Simulation summary

| Crystal | System | Functional | Remark | Result |
|---|---|---|---|---|
| bare W(110) slab | reaction [C4H9S]* + Hf(OtBu)4 → OtBu* + [C4H9S]Hf(OtBu)3 (Hf(OtBu)4 = tetrakis(tert-butoxo)hafnium) at a full inhibitor layer of butanethiol (bound by BuSH → C4H9S* + ½ H2; 6.1 per nm²), lateral cell area: 1.48 nm² | optB88-vdW//r²SCAN+rVV10 | not checked against measurements; a surface atom is drawn up, over an unknown barrier; an inhibitor lifts off the surface, over an unknown barrier; from a constrained structure, not a true saddle | TS energy relative to separated reactants 8.08 eV; energy barrier with respect to the adsorbed state 9.00 eV |
| bare Ir(111) slab | reaction MoO2Cl2 → MoO2Cl* + Cl* at a full inhibitor layer of butanethiol (bound by BuSH → C4H9S* + ½ H2; 5.7 per nm²), less one molecule per cell,, lateral cell area: 1.59 nm² | optB88-vdW//r²SCAN+rVV10 | not checked against measurements; from a constrained structure, not a true saddle; the top may be a constrained point on the way into the layer | TS energy relative to separated reactants -0.59 eV; ΔE_TS, inhibited minus uninhibited surface, each at its best site 1.21 eV |
| bare Cu(111) | reaction Ru(tmm)(CO)3 → Ru(CO)3* + tmm* (Ru(tmm)(CO)3 = tricarbonyl(trimethylenemethane)ruthenium) at a full inhibitor layer of p-toluidine (bound by toluidine → C7H8N* + ½ H2; 4.0 per nm²), less one molecule per cell,, 1.48 nm² cell | optB88-vdW//r²SCAN+rVV10 | not checked against measurements; from a constrained structure, not a true saddle; the inhibitors move aside, over an unknown barrier; the top may be a constrained point on the way into the layer | TS energy relative to separated reactants 0.32 eV; energy barrier with respect to the adsorbed state 1.11 eV; ΔE_TS, inhibited minus uninhibited surface, each at its best site 0.42 eV |
| amorphous HfO2 surface bearing 6.7 OH groups per nm² | reaction [C2H5O]* + Hf(MeCp)2Me(OMe) → Me* + [C2H5O]Hf(MeCp)2(OMe) (Hf(MeCp)2Me(OMe) = methoxo(methyl)bis(methylcyclopentadienyl)hafnium) at a full inhibitor layer of ethanol (bound by EtOH + OH* → C2H5O* + H2O; 5.9 per nm²), lateral cell area: 1.19 nm² | HSE06-D3(BJ)//r²SCAN+rVV10 | not checked against measurements; a higher saddle may lie on the way; one patch of a glass that a learned potential made | TS energy relative to separated reactants 2.76 eV; energy barrier with respect to the adsorbed state 3.67 eV |
| bare TiN(100) | reaction Ru(tmm)(CO)3 → Ru(tmm)(CO)2* + CO* (Ru(tmm)(CO)3 = tricarbonyl(trimethylenemethane)ruthenium) at a full inhibitor layer of butylsilane (bound by SiH3(nBu) → SiC4H11* + ½ H2; 5.6 per nm²), less one molecule per cell,, 1.78 nm² cell | r²SCAN+rVV10 | not checked against measurements; an unconfirmed saddle | TS energy relative to separated reactants 1.43 eV; energy barrier with respect to the adsorbed state 1.95 eV; ΔE_TS, inhibited minus uninhibited surface, each at its best site 2.20 eV |
| ZnO(0001) (wurtzite, hydroxylated, bridging OH 5.6/nm²) | reaction O-H* + Hf(NMe2)4 → O-Hf(NMe2)3* + HNMe2 (Hf(NMe2)4 = tetrakis(dimethylamido)hafnium) at a full inhibitor layer of aniline (bound by aniline + OH* → C6H6N* + H2O; 4.9 per nm²), lateral cell area: 1.44 nm² | optB88-vdW//r²SCAN+rVV10 | not checked against measurements; from a constrained structure, not a true saddle; the polar slab has an unscreened field | TS energy relative to separated reactants 6.06 eV; energy barrier with respect to the adsorbed state 6.93 eV; ΔE_TS, inhibited minus uninhibited surface, each at its best site 8.95 eV |
| amorphous SiO2 with 4.1 OH per nm² | reaction O-[C5H10F3Si]* + MoO2Cl2 → O-MoOCl2(O[C5H10F3Si])* at a full inhibitor layer of (dimethylamino)dimethyl(3,3,3-trifluoropropyl)silane (bound by SiMe2(C2H4CF3)(NMe2) + H* → SiC5H10F3* + C2H7N; 2.1 per nm²), less one molecule per cell,, 1.45 nm² cell | ωB97M-V//r²SCAN+rVV10 | not checked against measurements; one patch of a glass that a learned potential made; the slab has a lower form | TS energy relative to separated reactants 0.92 eV; energy barrier with respect to the adsorbed state 1.71 eV; final-state energy with products adsorbed, relative to reactants at infinite separation -0.52 eV |
| uncovered cubic TaN(100) in a distorted form | reaction Mo(PhEt)2 → C16H19Mo* + H* (by C-H scission, on the surface's metal atoms; Mo(PhEt)2 = bis(ethylbenzene)molybdenum), lateral cell area: 1.54 nm² | r²SCAN+rVV10 | this method missed its lab check on barriers; a higher saddle may lie on the way; a structure isn't fully relaxed; the ideal slab's distortion is peculiar to this cell | TS energy relative to separated reactants -0.97 eV |
| bare Ru(0001) | reaction Ru(tmm)(CO)3 → C7H5O3Ru* + H* (by C-H scission; Ru(tmm)(CO)3 = tricarbonyl(trimethylenemethane)ruthenium) at a full inhibitor layer of butylsilane (bound by SiH3(nBu) → SiC4H10* + H2; 6.3 per nm²), 1.57 nm² cell | optB88-vdW//r²SCAN+rVV10 | not checked against measurements; a surface atom is drawn up, over an unknown barrier; from a constrained structure, not a true saddle; the reference layer relaxed to a lower form | TS energy relative to separated reactants 7.86 eV; energy barrier with respect to the adsorbed state 8.35 eV; ΔE_TS, inhibited minus uninhibited surface, each at its best site 10.58 eV |
| clean, unfunctionalized surface of amorphous Al2O3 | reaction Ru(tmm)(CO)3 → Ru(tmm)(CO)2* + CO (Ru(tmm)(CO)3 = tricarbonyl(trimethylenemethane)ruthenium), lateral cell area: 1.11 nm² | ωB97M-V//r²SCAN+rVV10 | r2SCAN+rVV10 missed its lab check on barriers; one patch of a glass that a learned potential made | TS energy relative to separated reactants -0.17 eV |
| amorphous MoO3, OH coverage 4.1 nm⁻² (native MoOx model) | reaction [C2H5O]* + MoO2Cl2 → Cl* + [C2H5O]MoO2Cl at a full inhibitor layer of ethanol (bound by EtOH + OH* → C2H5O* + H2O; 3.4 per nm²), less one molecule per cell,, lateral cell area: 1.46 nm² | r²SCAN+rVV10 | not checked against measurements; from a constrained structure, not a true saddle; one patch of a glass that a learned potential made; the constraint may raise the top; the products lie above the transition state | TS energy relative to separated reactants -0.56 eV |
| amorphous Si3N4 with 4.3 NH2 and 4.3 NH per nm² | reaction [C8H17O3P]H* + HfCl4 → [C8H17O3P]HfCl3* + HCl at a full inhibitor layer of octylphosphonic acid (bound by OctPO3H2 + NH2* → PC8H18O3* + NH3; 4.3 per nm²), less one molecule per cell,, 1.16 nm² cell | rev-vdW-DF2//r²SCAN+rVV10 | not checked against measurements; from a constrained structure, not a true saddle; its edge-sharing tetrahedra may be unusually reactive; one patch of a glass that a learned potential made; the reference layer relaxed to a lower form; the slab has a lower form; the top may be a constrained point on the way into the layer | TS energy relative to separated reactants -0.05 eV |
| amorphous WO3 with 4.1 × 10¹⁴ OH/cm² (model of W native oxide) | reaction [C2H3O2]* + MoCl5 → Cl* + [C2H3O2]MoCl4 at a full inhibitor layer of acetic acid (bound by AcOH + OH* → C2H3O2* + H2O; 3.4 per nm²), lateral cell area: 1.46 nm² | r²SCAN+rVV10 | not checked against measurements; from a constrained structure, not a true saddle; one patch of a glass that a learned potential made | TS energy relative to separated reactants 0.66 eV; energy barrier with respect to the adsorbed state 1.79 eV |